First-principles data

PET-OMat-S (machine-learned potential) run on ZrTi2Mo2N5 (C2/m) finished: volume = 10.4 Å³/atom